Calculated properties

compound & symmetry & system & functional & remark & result \\
\hline
TiW$_{5}$Cu$_{2}$ & P$\bar{4}$m2, no. 115 & - & r2SCAN meta-GGA & - & N(E) within ~0.4 eV of E$_{F}$ 0.969 states/eV per atom \\
Hf$_{3}$Te$_{2}$ & I4/mmm, no. 139 & Ti$_{Hf}$ (10-fold site), dopant: Ti, 16.7% & r2SCAN+D3(BJ) & - & N(E) within ~0.4 eV of E$_{F}$ 0.573 states/eV per atom \\
Hf8C3N3 & P-1 & - & MS1 & - & N(E) within ~0.4 eV of E$_{F}$ 0.432 states/eV per atom \\
TaMoCo$_{3}$Al$_{7}$ & P1, no. 1 & Pb$_{Al}$ (next to 10 Al, 1 Mo and 1 Ta), substitution level 1/21 & HSE06 hybrid DFT & - & N(E) within ~0.4 eV of E$_{F}$ 0.415 states/eV per atom \\
Cr$_{23}$C$_{6}$ & Fm$\bar{3}$m, no. 225 & - & HISS & - & N(E) within ~0.4 eV of E$_{F}$ 0.430 states/eV per atom \\
D019 Ti$_{3}$In & - & Sn$_{In}$, substitution level 1/6 & r2SCAN meta-GGA & - & N(E) within ~0.4 eV of E$_{F}$ 1.058 states/eV per atom \\
Ba$_{5}$Pd$_{2}$Bi & Fmmm, no. 69 & Bi$_{Pd}^{0}$, 32-atom simulation cell & r2SCAN+SOC & - & N(E) within ~0.4 eV of E$_{F}$ 0.750 states/eV per atom \\
Ru$_{2}$GaB & C2/c, no. 15 & Pt$_{Ru}$, substitution level 1/12 & TASK & - & N(E) within ~0.4 eV of E$_{F}$ 0.414 states/eV per atom \\
TiMo3Te8 & Pmm2 & Bi substituting for Te (site 3 of 4), 1 in 16 & DFT-LDA & - & N(E) within ~0.4 eV of E$_{F}$ 0.455 states/eV per atom \\
Ba$_{2}$Ag$_{3}$ZnAl$_{4}$ & P$\bar{4}$m2, no. 115 & Ag$_{Al}^{0}$ (site 1 of 3), 40-atom simulation cell & optPBE-vdW & - & N(E) within ~0.4 eV of E$_{F}$ 0.611 states/eV per atom \\
LaCuO3 & R-3c & Sn substituting for Cu, 1 in 8 & HSE06 hybrid DFT & doubtful: the cells may differ in a second way, such as a distortion that only some of them made, so their differences needn't come from the stated change & N(E) within ~0.4 eV of E$_{F}$ 0.100 states/eV per atom \\
Ca$_{5}$In$_{2}$ & C2/c, no. 15 & v$_{Ca}^{0}$ (13-fold site), 28-atom simulation cell & HISS & - & N(E) within ~0.4 eV of E$_{F}$ 0.572 states/eV per atom \\
Nb2CSe2 & - & Si substituting for C in a sheet, 1 in 9 & SG4 & - & N(E) within ~0.4 eV of E$_{F}$ 0.222 states/eV per atom \\
Hf$_{2}$AgCu & P4mm, no. 99 & - & HSE03 & - & N(E) within ~0.4 eV of E$_{F}$ 0.449 states/eV per atom \\
V$_{5}$Ru$_{3}$ & Cmmm, no. 65 & - & GGA-PBEsol & - & N(E) within ~0.4 eV of E$_{F}$ 0.935 states/eV per atom \\
AgCu$_{2}$Cl$_{4}$ & P$\bar{4}$2m, no. 111 & v$_{Ag}^{0}$, 28-atom simulation cell & GGA-PBEsol & - & N(E) within ~0.4 eV of E$_{F}$ 0.993 states/eV per atom; spin polarization P close to the Fermi level -21.06 %; total spin moment m$_{s}$ of the cell 3.272 Bohr magnetons; maximum site-projected spin moment 0.244 Bohr magnetons \\